At the MACE-MPA-0 (machine-learned potential) level, a tungsten substitutional on tantalum (site 2 of 2) in ZrTa4C5 (space group I4/mmm) (1 out of 20) shows a substitution energy E_sub of 1.50 eV.